Calculated properties

* orthorhombic LaY2Pt2AgIn3 (Amm2, No. 38): r²SCAN colour CIELAB (L*) 77, colour CIELAB (a*) 4, colour CIELAB (b*) 0.00, colour CIELAB (C*) 4